Calculated properties

compound, symmetry, case, method, remark, ballistic conductance per width (Fermi level shifted by -0.2 eV) [G₀/nm], ballistic conductance per width (Fermi level shifted by -0.1 eV) [G₀/nm], ballistic conductance per width (Fermi level shifted by +0.1 eV) [G₀/nm], ballistic conductance per width (Fermi level shifted by +0.2 eV) [G₀/nm]
Mo, Im-3m, "free-standing 3 nm thick (111) film, 33 atomic layers, 300 K, current along [10-1]", r²SCAN, not checked against measurements, 20.8, 19.3, 19.9, 20.9